{"compound": "O10Sn2Ti3", "space_group": "P-42_1m", "method": "r2SCAN", "magnetic moment [μB/atom]": 0.0}
{"compound": "AsGa3O7", "space_group": "R3m", "method": "r2SCAN", "magnetic moment [μB/atom]": 0.0}
{"compound": "MgSn2Y", "space_group": "I-42m", "method": "r2SCAN", "magnetic moment [μB/atom]": 0.0}
{"compound": "Sr2Sc2Sn2O", "space_group": "I4/mmm", "method": "vdW-DF3-opt2", "magnetic moment [μB/atom]": 0.0}